Simulation summary

Formula, Case, Theory, Remark, Quadrupole coupling C_Q of ¹⁷O [MHz]
amorphous InGaZnO4 generated with a cooling rate of 3 K/ps, "O atom (bonded to 3 In at 2.09 to 2.11 Å), pristine, quenched model 8", r2SCAN with semicore states, such values missed their lab check; a learned potential made the glass, 2.96